DFT results

| crystal | symmetry | system | method | remark | result |
|---|---|---|---|---|---|
| pristine Mo(110) | - | reaction [C5H4N]* + Mo(cht)(CO)3 → [C5H4N]Mo(cht)(CO)2* + CO (Mo(cht)(CO)3 = tricarbonyl(cycloheptatriene)molybdenum) at a full inhibitor layer of pyridine (bound by pyridine → C5H4N* + ½ H2; 4.6 per nm²), slab cell with a surface area of 1.54 nm² | optB88-vdW//r2SCAN+rVV10 | not checked against measurements; a higher saddle may lie on the way; from a constrained structure, not a true saddle | ΔE‡ relative to the separated reactants 4.19 eV; activation energy from the adsorbed state 4.93 eV |
| low-density a-InGaZnO$_4$ (ρ = 4.75 g/cm³) | - | O atom (neighbours Zn at 1.82 Å (which has 3 O), Ga at 1.84 Å (4 O), Zn at 1.94 Å (4 O); 2.92 Å from the defect) at an O vacancy holding one H (charge -1; as H on metal; the missing O was bonded to 1 Ga and 2 Zn; nearest metals Ga at 1.8 Å, Zn at 2.3 Å, Zn at 2.7 Å, In at 3.1 Å and Ga at 3.8 Å) | HSE06 ΔSCF on r2SCAN geometries | not checked against measurements; a learned potential made the glass; metals trap two of the electrons, and in HSE06 such forms are almost never as stable as charge +1; without the cell's charged background, about 0.2 eV higher per unit of positive charge | XPS chemical shift ΔE$_b$ of the O 1s level relative to its mean in the defect-free film -0.13 eV |
| free-standing (100)-cut membrane of rutile-structured TiO$_2$ (P42/mnm) comprising 6 cationic layers | - | 2×2 in-plane cell, uptake of 3 HF per face per 54 Å² | r2SCAN+rVV10 | not checked against measurements; sensitive to the arrangement of H; the k-mesh can miss a band edge | two-surface average ionization energy (IE) 7.81 eV; mean electron affinity of the two faces 5.34 eV; calculated E$_g$ (counting any surface states) 2.47 eV |
| gas-phase dissociative electron attachment e⁻ + SiMeI2 → SiI2⁻ + CH3 | - | - | ωB97M-V//ωB97X-D3(BJ) | not checked against measurements | 0 K thermochemical threshold energy 0.33 eV |
| a-InGaZnO (In:Ga:Zn = 4:1:1) | - | O atom (bonded to 2 In and 1 Ga; 3.97 Å from the defect) at interstitial H (charge -1; as a hydroxyl; nearest metals Zn at 2.5 Å, In at 2.8 Å, In at 2.8 Å, Ga at 3.0 Å and Ga at 3.1 Å) | r2SCAN | such values missed their lab check; a learned potential made the glass; it may ionize in a larger cell; metals trap two of the electrons, and in HSE06 such forms are almost never as stable as charge +1 | ¹⁷O quadrupole coupling C_Q (eQV_zz/h) 5.61 MHz; electric field gradient asymmetry parameter 0.14 |
| pristine W(110) | - | reaction Ru(tmm)(CO)3 → C7H5O3Ru* + H* (by C-H scission; Ru(tmm)(CO)3 = tricarbonyl(trimethylenemethane)ruthenium) at a full inhibitor layer of 3-hexyne (bound by hexyne → C6H9* + ½ H2; 3.4 per nm²), less one molecule per cell,, slab cell with a surface area of 1.48 nm² | optB88-vdW//r2SCAN+rVV10 | not checked against measurements | ΔE‡ relative to the separated reactants 0.06 eV; activation energy from the adsorbed state 0.90 eV; increase in TS energy caused by the inhibitor, relative to the uninhibited surface, each at its best site 4.64 eV; reaction energy from the separated reactants to the adsorbed products -0.81 eV |
| β-Si3N4 | P63/m | N on Si's site, charge -2, spin 1/2, about C1 symmetry, nucleus: Si with 4 N at 1.71 to 1.74 Å, 2.52 Å from the atom with the most spin | HSE06 | the isotropic part lacks core polarization | isotropic part of the ²⁹Si hyperfine tensor -49.9 MHz; ²⁹Si anisotropic HFCC A$_{aniso}$ (A∥ = A$_{iso}$ + 2A_aniso) -3.42 MHz |
| the aqueous cleavage of the Si-C bond of SiF3-CH2SiH3 (a cluster model of SiC or SiCO) by F⁻ | - | 3 further explicit waters, etchant at 1 mol/L, associative path | ωB97M-V/C-PCM//B3LYP-D4 | this method missed its lab check | Gibbs free energy of the reactant complex relative to the separated reactants at 25 °C 39.1 kJ/mol; Gibbs energy change from the separated reactants to the first intermediate (adduct) at 25 °C -16.3 kJ/mol; ΔG‡(TS2) with respect to the separated reactants for Si–O bond formation at 25 °C 4.5 kJ/mol; Gibbs free energy of the second intermediate (adduct) relative to the separated reactants at 25 °C 3.2 kJ/mol; Gibbs energy of the third transition state relative to the separated reactants (Si-C breaks and H transfer, 25 °C) 103.7 kJ/mol; relative free energy of the product complex (PC) at 25 °C, with the sum of the isolated reactants set to zero -106.3 kJ/mol |
| MoCl$_4$⁻ formation through loss of neutral NH$_2$ in DEA to gaseous MoCl$_4$(NH$_2$) | - | - | r2SCAN-D4//ωB97X-D3(BJ) | not checked against measurements | 0 K thermochemical threshold energy -0.30 eV |
| bare Al(110) following fluorine adsorption, 13.3 × 10¹⁴ cm⁻² F added | - | A = 0.90 nm² per surface cell | r2SCAN+rVV10 | a rebuilt layer, which a real surface needn't reach; from a provisional projection | ⟨ICOHP⟩ of intact Al–Al back bonds, before modification, surface Al sites taking up 1 added F -1.87 eV; ⟨ICOHP⟩ of intact Al–Al backbonds, after modification, surface Al with 1 added F -2.32 eV |
| product complex (PC) for IrF$_6$ + HCOOH → Ir(HCOO)F$_5$ + HF (protolysis, gas phase) | - | S = 3/2 | PW6B95-D3(BJ)//ωB97X-D3(BJ) | not checked against measurements; strong spin-orbit coupling is left out | enthalpy minus the summed enthalpies of the isolated reactants, all at 298 K 16.5 kJ/mol |
| bond scission in adsorbed C$_2$H$_2$ to give 2 CH* on Ir(211) | - | - | r2SCAN+rVV10//rev-vdW-DF2 | the same calculation in rev-vdW-DF2 missed its lab check | E$_{TS}$ − E$_{IS}$, with the adsorbed reactant as initial state 1.16 eV; saddle-point energy with respect to the gaseous reactant -2.66 eV |
| zinc-blende GaP | F-43m | vacancy of P, charge -2, spin 1/2, about C2 symmetry, nucleus: P with 4 Ga at 2.35 to 2.56 Å, 2.56 Å from the atom with the most spin, mean of 2 alike | HSE06 | this charge is never the stable one; the isotropic part lacks core polarization | isotropic hfcc a(³¹P) 255 MHz; axial hyperfine parameter b of phosphorus-31 (with A∥ = a + 2b) 11.9 MHz |
| hexagonal TaN | P$\bar{6}$m2, #187 | free-standing (0001) slab, 0.72 nm thick,, 5 atomic layers thick, Ta-terminated top and bottom, top side covered with 6.7 ordered O adatoms per nm², current in the [11$\bar{2}$0] direction at 300 K | PBEsol + non-self-consistent spin-orbit coupling on rescaled r2SCAN geometries | not checked against measurements; a slightly lower magnetic state may exist; for the clean film: functionals differ widely on its moments | ballistic conductance relative to the clean film along the same crystal direction 0.913 |
| gas-phase dissociative ionization e⁻ + CH2FCH=CH2 → CH2FCHCH⁺ (rearranged) + H + 2 e⁻ | - | parent molecule: 3-fluoropropene | ωB97M-V//ωB97X-D3(BJ) | - | 0 K thermochemical threshold energy 12.56 eV |
| surface reaction CH$_3$Cl_ads → CH$_3$_ads + Cl_ads on TiN(100), N/Ti termination | - | - | r2SCAN+rVV10//rev-vdW-DF2 | not checked against measurements | reaction energy at infinite separation of the adsorbed species -1.83 eV |
| V2C | Pbcn | r2SCAN structure, axes a < c < b | LAK + Boltzmann transport with a constant mean free path | not checked against measurements | three-axis average of the transverse orbital MR at a field-mean free path product of 100 T nm 1.9 %; three-axis average of the transverse orbital MR at a field-mean free path product of 1000 T nm 63 %; orbital Δρ$_∥$/ρ$_0$ averaged over three axes at Bℓ = 100 T·nm 1.1 %; orbital Δρ$_∥$/ρ$_0$ averaged over three axes at Bℓ = 1000 T·nm 30 % |
| C54 TiSi2(001) with 8.3 H atoms per nm², deposited at random and annealed | - | mean of 2 samples, 157 Å² surface cell, with a the shortest axis and c the longest | PBEsol + Boltzmann transport | the same calculation in r2SCAN missed its lab check on pure metals; the bare face reconstructs in this cell | diffuse scattering fraction 1 - p (0 for specular scattering) 0.760; thickness-normalized surface resistivity contribution, Δρ·t per surface, thick film, current-direction average 12.54 μΩ cm nm; thickness-normalized surface resistivity contribution, Δρ·t per surface, thick film, [100] current direction 13.97 μΩ cm nm; thickness-normalized surface resistivity contribution, Δρ·t per surface, thick film, [010] current direction 11.10 μΩ cm nm |
| alpha-cristobalite SiO$_2$ (101) surface carrying 4.9 × 10¹⁴ single silanols/cm² | - | band of the Hf-Cl stretch of Cl bonded to Hf (one mode per cell) at the reacting site after the step Hf-O-H* + HfCl4 → Hf-O-HfCl3* + HCl (earlier: HfCl4 binds at O-H and loses Cl as HCl, then H2O replaces the grafted group's Cl with OH, releasing HCl (three times)), A$_{cell}$ = 1.6 nm² | PBEsol | not checked against measurements; the product may have lower forms; less sure, as it couples to atoms that were held; rough, from few k-points | sum of the two in-plane components of the infrared intensity per cell 72 km/mol |
| tetragonal Ti$_2$Cu | I4/mmm, #139 | r²SCAN geometry | LAK | - | ballistic-limit conductance per cross-sectional area, current crossing the (001) plane 0.318 ×10¹⁵ S/m²; ballistic-limit conductance per cross-sectional area, current crossing the (100) plane 0.446 ×10¹⁵ S/m²; ballistic-limit conductance per cross-sectional area, current crossing the (110) plane 0.465 ×10¹⁵ S/m²; ballistic-limit conductance per cross-sectional area, current crossing the (101) plane 0.439 ×10¹⁵ S/m²; ballistic-limit conductance per cross-sectional area, current crossing the (111) plane 0.462 ×10¹⁵ S/m² |
| a-InGaZnO (In:Ga:Zn = 3:1:2) | - | O atom (bonded to 3 In and 1 Ga; 2.59 Å from the defect) at an O vacancy holding one H (charge -1; as H on metal; the missing O was bonded to 4 In; nearest metals In at 1.9 Å, In at 2.0 Å, In at 2.3 Å, In at 2.3 Å and Ga at 3.5 Å) | r2SCAN | such values missed their lab check; a learned potential made the glass; metals trap two of the electrons, and in HSE06 such forms are almost never as stable as charge +1 | ¹⁷O quadrupole coupling C_Q (eQV_zz/h) -2.48 MHz; electric field gradient asymmetry parameter 0.67 |
| carbon dangling bond (C on a top-layer Si site, with three C neighbors) near the interface between SiO$_2$ and the polar faces of 4H-SiC (model 4) | - | 0.9 Å into the 4H-SiC from interface 1, the Si face, (0001), of 4H-SiC against SiO2, total charge 0, reaction: C-H + H′2 → C-H′ + HH′ | HSE06 + transition-state theory with a kT/h prefactor | one path at one site in one model; this method missed its lab check | log10(k$_{forward}$ [s⁻¹]), ZPE included, at 125 °C -39.9; log10(k$_{forward}$ [s⁻¹]), ZPE included, at 400 °C -18.1; decadic logarithm of the ZPVE-corrected rate constant of the reverse reaction in s⁻¹ at 125 °C -39.9; decadic logarithm of the ZPVE-corrected rate constant of the reverse reaction in s⁻¹ at 400 °C -18.1 |
| free pair of neutral arsenic and tin atoms | - | lowest-energy electronic state found | scalar-relativistic r2SCAN | - | highest occupied orbital eigenvalue ε$_H$ at 1.3 Å -4.21 eV; highest occupied orbital eigenvalue ε$_H$ at 1.4 Å -4.64 eV; highest occupied orbital eigenvalue ε$_H$ at 1.5 Å -5.04 eV; highest occupied orbital eigenvalue ε$_H$ at 1.6 Å -5.40 eV; highest occupied orbital eigenvalue ε$_H$ at 1.8 Å -5.99 eV; highest occupied orbital eigenvalue ε$_H$ at 2 Å -6.10 eV |
| cubic Cu | Fm$\bar{3}$m, #225 | Pd_Cu at the unstable stacking fault along the 1/2[1$\bar{1}$0] slip path on (110) | PBEsol on r2SCAN geometries | not checked against measurements | E$_{seg}$ at the site nearest the fault plane, negative for binding 0.104 eV; segregation energy at the lowest-energy site near the fault (negative = bound) 0.010 eV |